A15 Nb3Ge (space group Pm-3n, no. 223), (321) surface; r²SCAN+rVV10; surface energy per unit area: 2.37 J m-2
Cd3(SH)S2Cl (space group C2/c, no. 15); r²SCAN+rVV10; E_f: -0.77 eV atom⁻¹
CaPbAlNbO6 (space group R3, no. 146), (02-21) surface; r²SCAN; surface energy per unit area: 0.99 J m-2
In7AsP6 (space group I-4m2, no. 119); r²SCAN+rVV10; shear modulus of elasticity: 33 GPa; E: 85 GPa
La2TiN3 (space group Immm), (013) surface; r²SCAN; IP: 2.88 eV
Ti2Cd2N (space group P-3m1, no. 164); r²SCAN; shear modulus of elasticity: 75 GPa; E: 186 GPa
RbCu2PaS4 (space group C2/m), elements: metals; r²SCAN (remark: another defect is cheaper); minimum site-exchange energy of two unlike atoms: 2.92 eV
Sr3MoO6 (space group R-3); r²SCAN+U; E_f: -2.82 eV atom⁻¹
dehydrated dioptase (CuSiO3); r²SCAN; ρ: 2.98 g/cm3; energy above the convex hull of competing phases: 50 meV/atom; cohesion energy: 5.49 eV atom⁻¹
Cu3MoAsSe3 (space group Cmc2_1, no. 36); r²SCAN; shear modulus of elasticity: 26 GPa; E: 66 GPa
GeS2 (space group Ibam, no. 72); HSE06+D3; calculated smallest direct band-gap energy E_g,dir: 3.28 eV; ρ: 3.06 g/cm3; energy above the convex hull of competing phases: 40 meV/atom [experimental value: GeS2 (orthorhombic, Fdd2): density = 2.94 g/cm³ (287 K)]
Ta2C (space group P6_3mc, no. 186); r²SCAN; E_f: -0.66 eV atom⁻¹ [experimental value: Ta2C (P-3m1): formation enthalpy = -210 kJ/mol, or -0.72 eV/atom (298.15 K)]
MnCu4Sn (space group F-43m), (110) surface, slab: large; RPBE; RPBE ΔE_ads(*H): -0.30 eV; DFT-RPBE CH3 adsorption energy: 0.89 eV; RPBE ΔΔE_ads (H − CH3): -1.19 eV
Ti7C6 (space group R-3, no. 148); GGA-PBEsol; E_f: -0.92 eV atom⁻¹
Rb2ZnBr4 (space group P2_1/m, no. 11), (010) surface; r²SCAN; surface energy per unit area: 0.11 J m-2
CsAgHfSe2S (space group Pnma, no. 62); r²SCAN+rVV10; net spin moment: 0.00 μ_B/atom
Dy11Y5O24 (space group P1); r²SCAN; cell volume per atom: 14.9 Å³ per atom
Nb2MoO8 (space group P1, no. 1); HSE; E_f: -2.44 eV atom⁻¹
Fe3Rh (space group P4/nmm); r²SCAN (remark: the magnetic order is undecided); net spin moment: 2.34 μ_B/atom [experimental value: Fe0.75Rh0.25 (alloy): saturation moment per atom = 2.39 μB (0 K)]
CaCoSi2 (space group Pbcm, no. 57), (110) surface, non-spin-polarized; r²SCAN; surface energy per unit area: 1.24 J m-2
VO2(M1) (space group P2_1/c, no. 14); r²SCAN+U; theoretical specific capacity for lithium insertion: 155 mAh/g
Mn2GeO6 (space group Pbcn); r²SCAN; E_f: -1.92 eV atom⁻¹
MgPt3In5Te (space group Fmm2, no. 42), (011) surface; GGA-PBEsol; surface energy per unit area: 0.74 J m-2
SiS2 (space group P2_1/c, no. 14); r²SCAN+rVV10; hole self-trapping energy: 0.10 eV; energy of the self-trapped hole level above the valence band maximum: 0.76 eV